Computed values

Ti₅Ta₂ (I4/mmm, no. 139) by PET-OMAD-S (machine-learned potential) => bulk modulus K 112 GPa
YScAg (I4mm) by r2SCAN => near-Fermi-level density of states (DOS, window half-width ≈ 0.2 eV) 1.635 states/eV per atom, mean Fermi speed 2.002 10⁵ m/s, directionally averaged bare plasma frequency 2.948 eV, free-carrier plasma energy in the ab plane 3.188 eV, intraband plasma energy for polarisation parallel to the c axis 2.394 eV, bulk resistivity × MFP, directional mean 12.79 10⁻¹⁶ Ω m²
Ta₂Ba₃O₈ (R3̄m, no. 166) by DD-RSH-CAM => calculated E_gap 7.7 eV
Ga₂InP₂As (Cm, no. 8) by HISS => calculated E_gap 2.1 eV
AsNO (Cc, no. 9), using the PNO cell parameters by EV93 => calculated smallest direct gap 3.861 eV
In₂ScYN₄ (Pmm2, no. 25), uniaxial ε_[001] = -3%, ε_⊥ = 0 by GW (G₀W₀@HSE06) => calculated smallest direct gap 3.046 eV
Nb2Al3 (Fdd2) by PET-OMAD-S (machine-learned potential) => V/N 16 Å³ per atom
In₂SSe₂ (Cm, no. 8) by r2SCAN => mean bond length between the In site and its 4 nearest neighbours 2.567 Å
PtNiMo₂Ti₈ (I4/mmm, no. 139), biaxially strained by -1.5% in the (100) plane by PBEsol => calculated E_gap 0.0 eV
half-Heusler NiVSb, 2.5 GPa by HSE06 => near-Fermi-level density of states (DOS, window half-width ≈ 0.2 eV) 0.329 states/eV per atom, spin polarisation in the vicinity of the Fermi level 76.69 %, maximum site-projected spin moment 2.274 μ_B
CuLaSb₂ (P4/nmm, no. 129) by BEEF-vdW (remark: doubtful) => near-Fermi-level density of states (DOS, window half-width ≈ 0.2 eV) 0.364 states/eV per atom
SnIn₂Au₃ (R32, no. 155) by LDA => near-Fermi-level density of states (DOS, window half-width ≈ 0.2 eV) 0.393 states/eV per atom
Ca2Ga2In (Immm) by HSE06 => V/N 25 Å³ per atom
ZnSrSO₅ (C2/c, no. 15) by EV93 => electron band mass 0.38 m₀
ordered ZrS₁.₅Se₀.₅ (P3̄m1, no. 164) by r2SCAN+D3(BJ) => calculated smallest direct gap 1.118 eV
VHf₃N₄ (Pmmm, no. 47) by PBEsol => lowest q = 0 optical phonon frequency ν_opt (minus sign if imaginary) 109.2 cm⁻¹